Task: estimate the PET-OMAD-S (machine-learned potential) result for WNbCN (No. 160).
Answer: formation energy from the elements -0.5 eV per atom

Q: What does DFT-PBEsol give for Sc2InN3 (No. 123)?
A: The theoretical bandgap energy is 0.2 eV.

Task: estimate the DFT-PBE result for PtCoSi2 (No. 26) (+2.4% [100] uniaxial strain, lateral dimensions fixed).
Answer: average distance from each atom to its closest neighbor 2.321 Å, shortest Co–neighbor distance in the first coordination shell 2.289 Å and largest Co–ligand distance in the first coordination shell 2.909 Å

Task: estimate the DFT-PBEsol result for Ga3PAsSb (No. 156).
Answer: a 4.058 Å, unit-cell edge length c 9.964 Å, mass density 5.104 g cm⁻³ and average distance from each atom to its closest neighbor 2.438 Å

Q: What does DFT-r2SCAN give for AgIn (No. 164) (ε_biax = +3% in the (0001) plane, all other strains zero)?
A: The average distance from each atom to its closest neighbor is 2.934 Å, the shortest Ag–neighbor distance in the first coordination shell is 2.860 Å and the largest Ag–ligand distance in the first coordination shell is 3.300 Å.

Q: What does DFT-r2SCAN give for YSc4InN6 (No. 8)?
A: The lowest optical-branch frequency at the BZ center (negative for an imaginary mode) is 122.1 cm-1, the ε∞ (isotropic average) is 8.773 and the orientationally averaged refractive index in the long-wavelength limit is 2.962.

Q: What does DFT-PBE give for Ca2TiSnO6 (No. 25) (remark: doubtful)?
A: The electron effective mass m* is 0.71 m0.

Task: estimate the PET-MAD-S 1.6 (machine-learned potential) result for ordered Cd0.2Zn0.8S0.2Se0.8 (No. 44).
Answer: formation energy from the elements -0.9 eV per atom